DFT results

In the lab, Nb2O5 (phase not stated) shows a formation enthalpy of -1896.5 kJ/mol. When Nb2O5 (Cmmm) is calculated with PBE, the enthalpy of formation is -2.6 eV per atom.

Experimentally, O3PbTi (P4mm) has a formation enthalpy of -1195 kJ/mol, or -2.4765 eV/atom (298 K). We ran r2SCAN on tetragonal O₃PbTi (remark: doubtful: it includes the strain energy of another functional's geometry) and found that its enthalpy of formation is -2.5 eV per atom.

Experimentally, unstrained CdF2 (Fm-3m) has a density of 6.33 g/cm³ (298 K). We ran PBEsol on CdF2 (P42/mnm) (+2.4% biaxial strain in the (001) plane) and found that its lattice parameter a is 5.243 angstrom, its c-axis lattice parameter is 3.436 angstrom, its mass per unit volume is 5.288 g/cm3, its mean nearest-neighbour distance is 2.245 angstrom, its d_min(Cd–first shell) is 2.245 angstrom and its longest Cd bond length in the first coordination shell is 2.263 angstrom.

We ran PBE on a sheet of Mo2S3Se (-1.5% uniaxial strain along a shortest lattice vector) (remark: doubtful) and found that its VBM depth below vacuum is 5.5 eV.

When orthorhombic Mg₃SeTe₂ (Imm2) is calculated with PET-MAD-S 1.6 (machine-learned potential), the Voigt–Reuss–Hill shear modulus is 14.85 GPa and the VRH Young's modulus is 39.56 GPa.

We ran r2SCAN on rhombohedral Ga₃Al₂N₅ (gallium aluminum nitride) (R3m) and found that its volume is 11 Å^3/atom.

We ran MACE-MPA-0+D3(BJ) (machine-learned potential) on hexagonal In₂GaAlO₆ (indium gallium aluminum oxide) (P-6m2) (+0.8% uniaxial deformation along [0001]) and found that its strain-induced change in total energy is 0.489 meV per atom and its axial stress under uniaxial loading (tensile positive) is 1.704 GPa.

When orthorhombic F₃N₃Pb₂Ru₂ (Fmm2) is calculated with PBE, the average DOS within approximately ±0.2 eV of the Fermi level is 0.230 states/eV per atom.

We ran GFN1-xTB (tight binding) on trigonal AlGa₃N₄ (aluminum gallium nitride) (P3m1) (under uniaxial strain of -2.25% in the [11-20] direction, other dimensions fixed) (remark: without LO-TO splitting) and found that its highest-frequency Γ mode without LO–TO splitting is 533 1/cm.

When an ultrathin sheet of GaTe (gallium telluride) (in-plane strain: +2.4%, biaxial) is calculated with HSE06@PBE, the VBM depth below vacuum is 5.6 eV.

We ran PW91 on tetragonal Sr₂TiSnO₆ (strontium titanium tin oxide) (P4/m) and found that its theoretical VBM–CBM gap is 2.2 eV.

When trigonal InNbC₂ (indium niobium carbide) (P3m1) (P3m1 chemical order, 38% hetero-pairs) is calculated with MACE-MPA-0 (machine-learned potential), the enthalpy of formation is 0.6 eV per atom.

We ran PBE on tetragonal FeGa₂Te₄ (iron gallium telluride) (P-42m) (at 6 GPa) and found that its largest single-site spin moment (m_max) is 2.916 μ_B.

When trigonal PdNi₂ intermetallic (P-3m1) is calculated with PBEsol, the lattice parameter a is 2.597 angstrom, the c-axis lattice parameter is 6.162 angstrom, the mass per unit volume is 10.32 g/cm3 and the mean nearest-neighbour distance is 2.475 angstrom.

As measured, unstrained InGaO3 (β-Ga2O3 type, C2/m) has a band gap of 3.3 eV (approximate). We ran HSE06@PBE on rhombohedral InGaO₃ (indium gallium oxide) (R32) (-1.5% isotropic strain within the (10-10) plane) and found that its theoretical direct gap Eg,dir is 3.137 eV.

When erniggliite (As₂S₆SnTl₂) (-1.2% isotropic strain within the (0001) plane) is calculated with r2SCAN, the strain-induced change in total energy is 2.769 meV per atom and the ⟨σ∥⟩ (tension positive) is -1.385 GPa.

When NbN (Fm-3m) is calculated with r2SCAN, the average electron speed at the Fermi level is 8.559 10⁵ m/s.

When trigonal Li₃MnZn₂Ge₂ (lithium manganese zinc germanide) (P-3m1) is calculated with PBE, the largest single-site spin moment (m_max) is 3.600 μ_B.

We ran SevenNet-l3i5 (machine-learned potential) on trigonal BaSr₂O₃ (barium strontium oxide) (P-3m1) (-1% uniaxial deformation along [0001]) and found that its volume is 19 Å^3/atom.

When cubic In₄P₃Sb (P-43m) is calculated with PBEsol (remark: without LO-TO splitting), the highest-frequency Γ mode without LO–TO splitting is 297 1/cm.

When trigonal AsB₂N (P-3m1) (same cell size and shape as B₂NP) is calculated with rev-vdW-DF2, the average DOS within approximately ±0.2 eV of the Fermi level is 0.255 states/eV per atom.

When orthorhombic HgInGaSe₄ (mercury indium gallium selenide) (Aem2) is calculated with WC, the theoretical direct gap Eg,dir is 0.285 eV.

We ran rigid-ion Morse (force field) on orthorhombic LiCrTiO₄ (lithium chromium titanium oxide) (Imma) (+2.4% isotropic strain within the (010) plane) and found that its strain-induced change in total energy is 10.37 meV per atom and its ⟨σ∥⟩ (tension positive) is 6.297 GPa.

When MgCdZnO3 (P3m1) is calculated with PBEsol (remark: doubtful: the gap is so narrow that the bands may be crossed or inverted), the theoretical direct gap Eg,dir is 0.048 eV.

When tetragonal Ge₃Si₂Sn (I-4m2) is calculated with revPBE, the enthalpy of formation is 0.1 eV per atom.

We ran r2SCAN on orthorhombic CHfN₂Ti₂ (Imm2) (-1% uniaxial deformation along [100]) and found that its average DOS within approximately ±0.2 eV of the Fermi level is 0.348 states/eV per atom.

When cubic Hg₃Bi₂ intermetallic (Pn-3m) is calculated with PBEsol, the enthalpy of formation is 0.2 eV per atom.

When orthorhombic Sr₂HfZrO₆ (strontium hafnium zirconium oxide) (Amm2) is calculated with MACE-MPA-0 (machine-learned potential), the lowest optical phonon frequency at Γ (imaginary shown as negative) is 18.74 1/cm.

We ran PBE on tetragonal Hg₂STe (P-4m2) ((001) in-plane biaxial strain of +1%, no out-of-plane cell relaxation) and found that its strain-induced change in total energy is 1.619 meV per atom and its ⟨σ∥⟩ (tension positive) is 0.827 GPa.

We ran rev-vdW-DF2 on GeSc4Te7 (P-3m1) (+1.6% biaxial strain in the (0001) plane, other dimensions held) and found that its mean nearest-neighbour distance is 2.905 angstrom, its d_min(Te–first shell) is 2.850 angstrom and its longest Te bond length in the first coordination shell is 3.075 angstrom.

We ran PBEsol on Ga2Al2PSb3 (P-4m2) and found that its elastic stiffness constant C33 is 91.09 GPa, its elastic stiffness constant C44 is 39.96 GPa, its ν_VRH is 0.265, its theoretical Vickers hardness (Hv, empirical model) is 4.897 GPa, its polycrystalline longitudinal sound velocity is 4.701 km/s and its polycrystalline shear wave velocity is 2.658 km/s.

We ran PBEsol on Cr3FeO6 (R3) (remark: doubtful) and found that its orientationally averaged effective hole mass (harmonic average) is 2.930 m_0.